CaMg5Se6 (calcium magnesium selenide) (C2/m), at p = 2 GPa
functional: vdW-DF-C09
cell volume per atom: 20.8 Å³ per atom

BaNbSbO6 (Cm)
functional: MACE-MPA-0+D3(BJ) (machine-learned potential)
cell volume per atom: 16.2 Å³ per atom

TiV2SiC4 (P3m1)
functional: DFT (r2SCAN)
cell volume per atom: 11.5 Å³ per atom

La-Zn-Sn compound La3Zn2Sn2 (Immm)
functional: MACE-MPA-0 (machine-learned potential)
cell volume per atom: 28.8 Å³ per atom

Ga2S5 (gallium sulfide) (C2/m)
functional: r2SCAN+rVV10
cell volume per atom: 21.3 Å³ per atom

BiIn3S2Te4 (R3m)
functional: DFT (LDA)
cell volume per atom: 27.4 Å³ per atom

V2Te (vanadium telluride) (I4/mmm)
functional: DFT (PBEsol)
cell volume per atom: 15.5 Å³ per atom

Rb6ICl5 (P-62m)
functional: DFT (r2SCAN)
cell volume per atom: 38.4 Å³ per atom

LiTiRhPb (F-43m), +1% uniaxial strain along [001]
functional: AM05
cell volume per atom: 15.8 Å³ per atom

Bi3Sb3WO12 (R3)
functional: DFT (PBEsol)
cell volume per atom: 15.1 Å³ per atom

InGaS2Se (Cm), +2.25% biaxial strain in the (001) plane
functional: MACE-MPA-0 (machine-learned potential)
cell volume per atom: 27.3 Å³ per atom

Sc6As2PSe3 (C2/m), -1.2% uniaxial strain along [100]
functional: HSE03
cell volume per atom: 19.8 Å³ per atom